Simulation summary

When CoGeO3 (space group R-3) (double counting: following, kelvin: 600) is calculated with PBEsol+DMFT at 600 K, paramagnetic, the paramagnetic bandgap Eg calculated with DMFT is 3.7 eV, the maximum persistent local magnetic moment along one axis in the paramagnetic state (DMFT) is 2.9 Bohr magnetons and the largest unscreened (instantaneous) local moment along one axis within DMFT is 2.90 Bohr magnetons.